Formula; Space group; Case; Method; Remark; Result; measured
Ti3ReNi2; P4/mmm; +3% uniaxial deformation along [100]; MACE-MPA-0 (machine-learned potential); -; lowest optical phonon at the zone centre (negative if imaginary) 70.99 cm⁻¹; -
Rb2NaGaI4; P2/m; 4 GPa; HSE06 hybrid DFT; -; calculated band gap 3.46 eV; -
BaIr2Sb2; I4/mmm; -; DFT (PBEsol); -; "density of states within about 0.2 eV of the Fermi level 0.545 states/eV per atom; shear modulus (Hill average) 36.96 GPa; Young's modulus (Hill average) 95.46 GPa; elastic constant C11 147.0 GPa; elastic constant C12 63.73 GPa; elastic constant C13 55.44 GPa"; -
BaLa2Ni; R3m; -; BEEF-vdW; -; formation energy -0.11 eV/atom; -
Al2B2AsP3; Pm; -; SevenNet-l3i5 (machine-learned potential); without LO-TO splitting; highest zone-center phonon 678 cm-1; -
FeP2; Immm; -; DFT (PBEsol); -; formation energy -0.38 eV/atom; FeP2 (Pnnm): formation enthalpy -52.8 kcal/mol (298 K)
MgIrAgAl; F-43m; -; DFT (PBEsol); -; "elastic constant C44 81.77 GPa; Drude plasma energy (mean over directions) 6.978 eV; resistivity times mean free path, ρλ (mean over directions) 9.590 10⁻¹⁶ Ω m²; Poisson's ratio (Hill average) 0.355; longitudinal speed of sound in a polycrystal 4.592 km/s; transverse speed of sound in a polycrystal 2.175 km/s"; -
In6GaAlSb8; R3m; -; HISS+SOC; -; calculated smallest direct gap 0.190 eV; -
LuScO2S; P4mm; on the lattice of LaScO2S; r2SCAN meta-GGA; without LO-TO splitting; highest zone-center phonon 498 cm-1; -
Pd8TeS; P-4; under biaxial strain of -2.4% in the (001) plane; DFT (PBEsol); -; "density of states within about 0.2 eV of the Fermi level 0.448 states/eV per atom; energy relative to the unstrained cell 7.694 meV/atom; mean in-plane stress, positive in tension -3.164 GPa"; -
PdFeOTe; P4/nmm; -1% uniaxial deformation along [110]; MACE-MPA-0 (machine-learned potential); doubtful: this method may have relaxed the cell to another structure than the given one; lowest optical phonon at the zone centre (negative if imaginary) 36.55 cm⁻¹; -
Zr2NiSb; Amm2; -; r²SCAN+rVV10; -; "density of states within about 0.2 eV of the Fermi level 0.924 states/eV per atom; mean Fermi velocity 2.317 10⁵ m/s"; -
KRb2BiF6; R3; -; r2SCAN meta-GGA; -; "mean electronic relative permittivity 2.113; long-wavelength refractive index (mean over directions) 1.454; birefringence (extraordinary less ordinary index) -0.014"; -
NaK2Rb2F5; C2/m; -; r2SCAN meta-GGA; -; mean distance from the Na site to its 6 nearest neighbours 2.483 Å; -
CsLiSe; P4/nmm; -; r2SCAN meta-GGA; -; volume 29.2 Å³/atom; -
SrLaAg2As2; P-3m1; -; DFT (PBEsol); -; lowest optical phonon at the zone centre (negative if imaginary) 75.49 cm⁻¹; -